First-principles data

Calculations on B2Al10AsP7Sb4 (Cm) with SevenNet-0 (machine-learned potential) (remark: without LO-TO splitting) yield a maximum zone-center phonon frequency (no LO-TO splitting) of 718 cm^-1. Calculations on BaZnSi (#194) with DFT (PBEsol) yield a formation energy of -0.40 eV atom⁻¹.